Simulation summary

Compound	Symmetry	Case	Theory	Remark	Result
diamond-cubic Ge	Fd-3m	Nb on Ge's site, charge +1, Nb relaxed off the site, like an interstitial beside a vacancy, no free-carrier scattering, 1e20 defects/cm³	r²SCAN + T-matrix and Boltzmann transport	this method missed its lab check on dopants that give free carriers; rough, as its electronic state depends on the k-points	mean phonon-defect scattering rate at 0.5 THz (mass perturbation only) 0.00086 ns⁻¹; mean phonon-defect scattering rate at 1 THz (mass perturbation only) 0.016 ns⁻¹; mean phonon-defect scattering rate at 1.5 THz (mass perturbation only) 0.13 ns⁻¹; mean phonon-defect scattering rate at 2 THz (mass perturbation only) 1.2 ns⁻¹; mean phonon-defect scattering rate at 3 THz (mass perturbation only) 2.1 ns⁻¹; mean phonon-defect scattering rate at 4 THz (mass perturbation only) 0.80 ns⁻¹
bilayer of GaSe-type Ga2SSe (S-Ga-Ga-Se from the bottom) on ZrS2 with its upper layer shifted 5/12 of the cell's long diagonal from AbC CbbC stacking	-	stacking written bottom first, anion sites capitalized, strained to a common cell, AbC AccA stacking sits at 1/3	r²SCAN+rVV10	not checked against measurements	energy relative to AbC AccA stacking 9.15 meV per unit cell; interlayer spacing d (between the facing atomic planes) 3.147 angstrom; electrostatic potential of the top vacuum region relative to the bottom one 255.0 mV
one Br atom on free-standing graphene with a divacancy rebuilt as three pentagons and three heptagons	-	-	rev-vdW-DF2 on r²SCAN+rVV10 geometries	barely checked against measurements	E(host) + E(free atom) − E(host + atom) at the lowest-energy site 1.37 eV; energy relative to ½ Br$_{2}$, at its deepest site -0.13 eV; energy relative to an adatom on the pristine sheet, at its deepest site -0.51 eV
AlCTa$_{2}$	P6$_{3}$/mmc	Au substitutional on Al	DFT (r2SCAN)	-	magnetic moment on the Au atom 0 Bohr magnetons; V$_{rel}$ 3.3 Å^3; nearest Au–Ta separation 2.88 angstrom; nearest Au–Al separation 2.99 angstrom
bare Ir(111)	-	ordered monolayer of the phosphonic acid C6H7O3P (R-PO(OH)2 → RPO3* + H2, R = phenyl), 4.49 molecules per nm², 2 per cell	rev-vdW-DF2	this kind of calculation missed its lab check; such tilts were far too large	average inclination of the tails to the substrate normal 2 degrees
baddeleyite-type HfO$_{2}$	-	Pd substitutional on Hf, charge -1, spin 1/2, about C1 symmetry, nucleus: Pd with 6 O at 1.97 to 2.24 Å, part of the defect and with the most spin	DD-PBE0 on HSE06 geometries	-	spin density integrated over the atom's Voronoi cell 0.657 electrons
polar orthorhombic (Pca21) ZrO2 with Sc on 3.12% of the cation sites and Cl on 1.56% of the anion sites	-	stress-free, one quasi-random Zr31ScO63Cl cell, uniform polarization reversal with oxygen crossing the cation planes, through Pbcm	HSE06 on r²SCAN+rVV10 geometries	-	calculated bandgap (at the transition state) 5.38 eV
TiSi$_{2}$(001) (Strukturbericht C54, clean surface)	-	surface Ti atom (bonded to H and 8 Si, and to C and Zn of the adsorbate; 0.1 Å above the adsorbate-free surface's top heavy atom; one of 2 alike) beside intact adsorbed ZnMe2, coverage 0.64 × 10¹⁴ cm⁻²	r²SCAN ΔSCF on r²SCAN+rVV10 geometries	its lab check passed, but had no case like this; the thin slab distorts; the surface is metastable, as it has a lower form; its calibration, in a metal, may not carry over	binding energy of the Ti 2p3/2 photoemission line (zero at the Fermi level, calibrated using one measured line) 454.09 eV
amorphous Ga-Zn mixed oxide with a molar Ga-to-Zn ratio of 1:2	-	O atom (bonded to 1 Ga and 3 Zn; 2.45 Å from the defect) at interstitial H (charge -1; as H on metal; nearest metals Zn at 1.7 Å, Zn at 1.7 Å, Zn at 2.6 Å, Ga at 2.7 Å and Zn at 2.7 Å)	LAK on r²SCAN geometries	such values missed their lab check; a learned potential made the glass; usually not the lowest form at this charge	nuclear quadrupole coupling constant C_Q of ¹⁷O -3.92 MHz
amorphous In-Ga oxide (In:Ga = 1:1)	-	In atom (with a share of the trapped electrons; neighbours O at 2.11, 2.16, 2.19 and 2.44 Å; nearest metal Ga at 2.57 Å; 1.87 Å from the defect) at an O vacancy with one H 2.4 Å away (charge -1; as H on metal; the missing O was bonded to 1 In and 2 Ga; the metals nearest to the vacant site are Ga at 1.3 Å, In at 1.9 Å, Ga at 2.2 Å, Ga at 3.6 Å and In at 3.6 Å)	r²SCAN ΔSCF	not checked against measurements; a learned potential made the glass; metals trap two of the electrons, and in HSE06 such forms are almost never as stable as charge +1; without the cell's charged background, about 0.2 eV higher per unit of positive charge	indium 3d core-level binding energy minus its mean value in the film without defects -0.48 eV
amorphous Ga-Zn mixed oxide with a molar Ga-to-Zn ratio of 5:1	-	O atom (neighbours Ga at 1.84 Å (which has 4 O), Ga at 1.89 Å (5 O), Zn at 2.02 Å (5 O)), quenched, defect-free, sample ID 8, 1 eV broadening applied, energy calibrant: measured ZnO peak	r²SCAN with a full core hole	such values missed their lab check; a learned potential made the glass	rising-edge energy at 0.25 Mb in the O K-edge absorption spectrum 532.67 eV; normalized first moment of the O K-edge XAS spectrum over 528–548 eV 538.49 eV; X-ray absorption peak energy E$_{p}$ (O K edge, 1st of 3 peaks) 534.5 eV; O K-edge photoabsorption peak location (no. 2 of 3) 536.5 eV; energy of the 3rd of 3 peaks in the O K-edge XAS spectrum 544.7 eV
AlN	-	Mo substitutional on Al, charge +1, spin 1, about C3v symmetry, nucleus: Al with 4 N at 1.89 to 1.91 Å, 3.22 Å from the atom with the most spin, mean of 3 alike	r²SCAN on HSE06 geometries	the isotropic part lacks core polarization	a$_{iso}$(²⁷Al) 8.57 MHz; axial part b of the aluminum-27 hyperfine interaction (A∥ = A$_{iso}$ + 2b) 0.97 MHz
amorphous In-Ga mixed oxide with a molar In-to-Ga ratio of 1:5	-	O atom (bonded to 3 Ga; 2.89 Å from the defect) at an O vacancy (charge 0; the missing O was bonded to 1 In and 2 Ga; nearest metals Ga at 1.3 Å, Ga at 1.8 Å, In at 2.4 Å, Ga at 3.3 Å and Ga at 3.6 Å)	DFT (r2SCAN)	such values missed their lab check; a learned potential made the glass	nuclear quadrupole coupling constant C_Q of ¹⁷O 4.44 MHz; quadrupole asymmetry parameter η 0.08
the reaction CH3C(CH)CH3* → CH3CCH3* + CH* on Mo/Si-terminated tetragonal MoSi2(110)	-	-	RPBE//rev-vdW-DF2	not checked against measurements	reaction energy E$_{rxn}$, non-interacting separate adsorbates -0.36 eV
hydroxyl-terminated α-Al$_{2}$O$_{3}$(0001) (15.3 μ-OH/nm²)	-	band of the O-H stretch of hydrogen-bonded OH bonded to two Al (2 modes per cell) at the reacting site after the step O-SiMe3* + TiCl4 → O-TiCl3* + SiMe3Cl (earlier: SiMe3(NMe2) binds at O-H and loses NMe2 as HNMe2), cell area 1.4 nm²	r²SCAN+rVV10	such values missed their lab check in r2SCAN+rVV10; the product may have lower forms	harmonic band position averaged over modes with intensities as weights 3734 cm-1; harmonic frequency of the deuterated isotopologue (D replacing H) 2717 cm-1
gaseous AlH	-	name: aluminium monohydride	binary-encounter-Bethe (BEB) theory on G0W0 levels//ωB97X-D3(BJ)	this method missed its lab check	maximum total electron-impact ionization cross section 4.94 Å²
SiO$_{2}$/Si$_{3}$N$_{4}$	-	N atom (bonded to 2 Si at 1.67 to 1.73 Å and 1 Al at 1.85 Å; bonded to the added Al; 2.9 Å into the amorphous Si3N4 from the interface) at a Si dangling bond (backed by three N) with Al in place of the Si (charge -3; spin moment 1 μB; 2.1 Å into the amorphous Si3N4 from the interface) in a stack	HSE06 ΔSCF	atoms' shifts narrowly missed their lab check; one small model of the interface; the mean of any spin-split line	E$_{B}$(N 1s, with defect) − E$_{B}$(N 1s, same atom without defect) -2.78 eV
amorphous In-Zn mixed oxide with a molar In-to-Zn ratio of 5:1	-	O atom (neighbours Zn at 2.00 Å (which has 5 O), In at 2.09 Å (6 O), In at 2.12 Å (6 O); 2.66 Å from the defect) at an O vacancy (charge +2; the missing O was bonded to 4 In; nearest metals In at 2.0 Å, In at 2.5 Å, In at 2.9 Å, In at 3.0 Å and Zn at 3.2 Å), broadening width 1 eV, energies corrected to reproduce the experimental peak in ZnO	LAK with a full core hole on r²SCAN geometries	such values missed their lab check; a learned potential made the glass; includes a lasting rearrangement of the glass	rising-edge energy at 0.25 Mb in the O K-edge absorption spectrum 530.85 eV; normalized first moment of the O K-edge XAS spectrum over 528–548 eV 538.29 eV; X-ray absorption peak energy E$_{p}$ (O K edge, 1st of 2 peaks) 533.0 eV; O K-edge photoabsorption peak location (no. 2 of 2) 538.3 eV
O vacancy with added H near the amorphous ZrO$_{2}$/amorphous SiO$_{2}$ interface	-	0.3 Å from interface 1 on the amorphous ZrO$_{2}$ side	HISS	one site in one model; not checked against measurements	energy released on binding a free H atom, with the defect in charge state +1 both before and after 4.15 eV; energy released on binding a free H atom, with the defect in charge state 0 both before and after 2.05 eV
V_O defect in amorphous In-Zn oxide, In/Zn = 1/2	-	10 sites averaged, 2 In and 2 Zn around the O site, E$_{F}$ at the conduction band minimum, chemical potential referenced to ½O$_{2}$	hybrid DFT (HSE06)	a learned potential made the glass; not checked against measurements	formation energy of the defect in the +2 charge state 2.45 eV
amorphous SiO$_{2}$ slab with 2.1 –OSiMe3/nm² and 2.1 OH/nm² on its surface	-	C atom (in C5H9N2, which has no bond to the surface; bonded to 3 H and N; C-N 1.45 Å) of reacted 1,3-dimethylimidazol-2-ylidene (turned into C5H9N2 (with H from the slab, with no bond to the surface)), coverage 0.69 × 10¹⁴ cm⁻²	r²SCAN ΔSCF on r²SCAN+rVV10 geometries	not checked against measurements; one small patch, and a learned potential made the glass; the surface is metastable, as it has a lower form; other products may be lower	core-level C 1s binding-energy shift (relative to C bonded to 3 H and N in gaseous IMe) 0.60 eV; initial-state part of the C 1s shift (relative to C bonded to 3 H and N in gaseous IMe) 1.42 eV; final-state (screening) part of the C 1s shift (relative to C bonded to 3 H and N in gaseous IMe) -0.82 eV
clean monoclinic ZrO$_{2}$(001)	-	ordered monolayer of the carboxylic acid C11H5F17O2 (R-COOH → RCOO* + H*, R = 1H,1H,2H,2H-perfluorodecyl, H* on a surface anion), Γ = 2.48 molecules nm⁻², 2/cell	BEEF-vdW on rev-vdW-DF2 geometries	this kind of calculation missed its lab check; such changes were mostly too negative; the surface may rebuild to a lower form; includes a rearrangement of the surface	ΔWF upon coating (vacuum-level offset, band bending not included) -0.32 eV
ClF$_{3}$ on freestanding 1L-WS$_{2}$	-	coverage 0.72 × 10¹⁴ cm⁻², molecular state	ωB97M-V//r²SCAN+rVV10	not checked against measurements	adsorption energy, defined as E(adsorbate/surface) − E(surface) − E(free adsorbate) -0.21 eV
Pd monomer at an A step (square microfacet) on Pt(111)	-	-	transition-state theory on r²SCAN+rVV10 with PBEsol's prefactor	this method missed its lab check on barriers; the slab's magnetism may be an artefact	hopping rate per path along the step edge, at its foot, at 25 °C 49 s⁻¹; hopping rate per path along the step edge, at its foot, at 100 °C 7800 s⁻¹; hopping rate per path along the step edge, at its foot, at 250 °C 2.6e+06 s⁻¹; hopping rate per path along the step edge, at its foot, at 400 °C 6.3e+07 s⁻¹
gas-phase Rh(hfac)(CO) + SiH$_{2}$Cl$_{2}$ oxidative addition yielding Rh(SiH$_{2}$Cl)(hfac)Cl(CO)	-	hfac: hexafluoroacetylacetonate	PBE0-D3(BJ)//ωB97X-D3(BJ)	the same calculation in ωB97M-V missed its lab check on transition metals' reaction enthalpies	298 K reaction enthalpy -113.2 kJ/mol
AlAs (F-43m) at a substitutional Ge doping level of 6.8×10²⁰ cm⁻³ (Al-site dopant fraction x = 3.12%)	-	periodically repeated neutral dopants, lattice constants fixed at the undoped r2SCAN values, no SOC	HSE06 on r²SCAN geometries	not checked against measurements; one dopant per cell can't show mixed charge states	host-band free-carrier count per dopant 0.00
bare GaN(10-10)	-	ordered monolayer of the carboxylic acid C5H10O2 (R-COOH → RCOO* + H*, R = butyl, H* on a surface anion)	rev-vdW-DF2	this kind of calculation missed its lab check	grafting density giving the lowest per-molecule energy (of 2.43, 3.04 and 4.06) 2.43 molecules/nm²
the gas-phase protolysis Ti(N(CH3)2)3Cp + HCOOH → Ti(N(CH3)2)2(HCOO)Cp + HN(CH3)2	-	-	r²SCAN-D4//ωB97X-D3(BJ)	the same calculation in ωB97M-V missed its lab check on activation energies; a lower saddle may exist	enthalpy change at 298 K from the separated reactants to the singlet activated complex of step 2 of 2 -56.4 kJ/mol
hydroxylated hexagonal La2O3(0001), with 10.0 OH per nm²	-	C atom (in C7H11NZr; bonded to 3 H and N; one of 2 alike) of the adsorbed product of the step O-H* + O-Zr(C5H5)(NMe2)2* → (O)2Zr(C5H5)(NMe2)* + HNMe2 (earlier: ZrCp(NMe2)3 binds at O-H and loses NMe2 as HNMe2), coverage 0.83 per nm²	r²SCAN on r²SCAN+rVV10 geometries	one of several forms of this termination; the surface is metastable, as it has a lower form; the product may have lower forms	atoms-in-molecules (AIM) charge on C in the ground state 0.33 e; spread of initial-state C 1s binding-energy shifts over like sites (maximum minus minimum) 0.09 eV
Mo((CH3)3CN)2(N(CH3)2)2 adsorbed on Mo(110) precovered with 5.7 CH3 per nm²	-	surface cell area 1.75 nm²	optB88-vdW//rev-vdW-DF2	the same calculation in rev-vdW-DF2 missed its lab check on clean surfaces	energy of adsorption (negative = exothermic) -1.13 eV
(V_O + N) near the interface of Al$_{0.25}$Ga$_{0.75}$N(0001) with overlying Al$_{2}$O$_{3}$	-	a-Al$_{2}$O$_{3}$/Al$_{0.25}$Ga$_{0.75}$N(0001) Ga-face, interface 1, 0.8 Å into the a-Al$_{2}$O$_{3}$	TASK	one site in one model; the glass itself may hold the carrier; the same calculation in HSE06 missed its lab check	energy of the +1/0 transition level relative to the valence-band edge of Al$_{0.25}$Ga$_{0.75}$N 0.57 eV
water-induced splitting of the Si–N linkage of SiF$_{3}$-NHSiH$_{3}$ (a molecular model of silicon nitride) in aqueous media	-	6 additional explicit water molecules, pure water, associative mechanism	r²SCAN-D4/SMD//B3LYP-D4	this method missed its lab check; no saddle was found, so a constrained structure stands in for it	ΔG(TS3, Si–N cleavage) vs. separated reactants at 25 °C -15.2 kJ/mol